Crystal	Space group	System	Functional	Result	measured
In2Ga3N5	R3m	-	PBEsol	lattice constant a 3.313 Å; lattice constant c 40.97 Å; density 6.508 g/cm³; mean distance to the nearest neighbour 1.991 Å; shortest distance from In to its first shell of neighbours 2.095 Å; longest distance from In to its first shell of neighbours 2.169 Å	-
HgIn2Te4	C2	-	r2SCAN	lattice constant a 8.990 Å; lattice constant b 12.56 Å; lattice constant c 6.358 Å; density 6.151 g/cm³; mean distance to the nearest neighbour 2.824 Å	HgIn2Te4 (tetragonal, chalcopyrite type, I-4): density 6.34 g/cm³ (directly measured)
In3GaSe4	P3m1	+2% uniaxial strain along [11-20]	PBE+D3(BJ)	lattice constant a 3.967 Å; lattice constant c 16.52 Å; density 5.319 g/cm³; mean distance to the nearest neighbour 2.616 Å; shortest distance from In to its first shell of neighbours 2.628 Å; longest distance from In to its first shell of neighbours 2.791 Å	-
NaBiS2	I41/amd	+3% biaxial strain in the (001) plane	PBEsol	lattice constant a 5.790 Å; lattice constant c 11.49 Å; density 5.107 g/cm³; mean distance to the nearest neighbour 2.811 Å; shortest distance from Bi to its first shell of neighbours 2.783 Å; longest distance from Bi to its first shell of neighbours 2.896 Å	-
Pt3Zn3Sn2	Pmm2	-0.8% uniaxial strain along [100]	PBEsol	lattice constant a 4.033 Å; lattice constant b 5.727 Å; lattice constant c 5.868 Å; density 12.48 g/cm³; mean distance to the nearest neighbour 2.640 Å; shortest distance from Sn to its first shell of neighbours 2.781 Å	-
AlTaO4	P-4m2	at 1.5 GPa	PBEsol	lattice constant a 3.380 Å; lattice constant c 5.088 Å; density 7.767 g/cm³; mean distance to the nearest neighbour 1.908 Å; shortest distance from O to its first shell of neighbours 1.908 Å; longest distance from O to its first shell of neighbours 1.909 Å	AlTaO4 (alumotantite, Pbcn) at ambient pressure: density 7.47 g/cm³
Ba2TiTe4	I4/mmm	-	PBEsol	lattice constant a 5.270 Å; lattice constant c 17.37 Å; density 5.734 g/cm³; mean distance to the nearest neighbour 2.908 Å	-
Nb3ZrO8	I-42m	-1.5% biaxial strain in the (110) plane	PBEsol	lattice constant a 4.969 Å; lattice constant c 9.965 Å; density 6.723 g/cm³; mean distance to the nearest neighbour 2.141 Å; shortest distance from Nb to its first shell of neighbours 2.135 Å; longest distance from Nb to its first shell of neighbours 2.143 Å	-
EuNi9Ge4	I4/mcm	-	PBE+U	lattice constant a 7.972 Å; lattice constant c 11.81 Å	a = 7.957, c = 11.793 Å (CeNi8.5Si4.5 type)
B2 CoFe	Pm-3m	-	PBEsol	lattice constant a 2.799 Å; density 8.691 g/cm³; mean distance to the nearest neighbour 2.424 Å	a = 2.86 Å (wairauite), density 8.23 g/cm³ (wairauite, calculated from X-ray cell)
TaNbO5	I4mm	at 8 GPa	PBEsol	lattice constant a 5.207 Å; lattice constant c 9.223 Å; density 4.700 g/cm³; mean distance to the nearest neighbour 1.873 Å; shortest distance from O to its first shell of neighbours 1.845 Å; longest distance from O to its first shell of neighbours 1.902 Å	-
H4MgZnO4	C2/m	-0.75% uniaxial strain along [010]	PBE+D3(BJ)	lattice constant a 10.71 Å; lattice constant b 3.161 Å; lattice constant c 5.535 Å; density 3.261 g/cm³; mean distance to the nearest neighbour 1.197 Å; shortest distance from Zn to its first shell of neighbours 2.116 Å	-
GeSb2Te4	I-4m2	at 0.5 GPa	PBE	lattice constant a 6.081 Å; lattice constant c 12.03 Å; density 6.170 g/cm³; mean distance to the nearest neighbour 3.007 Å; shortest distance from Sb to its first shell of neighbours 3.041 Å; longest distance from Sb to its first shell of neighbours 3.058 Å	GeSb2Te4 (stable, layered, R-3m) at ambient pressure: density 6.467 g/cm³ (calculated from lattice parameters)
fluorite PrO2	Fm-3m	at 8 GPa	PBEsol	lattice constant a 5.287 Å; density 7.773 g/cm³; mean distance to the nearest neighbour 2.289 Å; shortest distance from Pr to its first shell of neighbours 2.289 Å; longest distance from Pr to its first shell of neighbours 2.289 Å; change in volume -3.866 %	PrO2 (fluorite, Fm-3m) at ambient pressure: a = 5.392 Å (298 K)
YSc4N5	I4/m	-	PBEsol	lattice constant a 7.190 Å; lattice constant c 4.567 Å; density 4.765 g/cm³; mean distance to the nearest neighbour 2.210 Å	-
Ti5MoIr6	Pm	-	PBEsol	lattice constant a 5.408 Å; lattice constant b 4.432 Å; lattice constant c 7.420 Å; density 14.03 g/cm³; mean distance to the nearest neighbour 2.605 Å; β of the conventional cell 97.73 °	-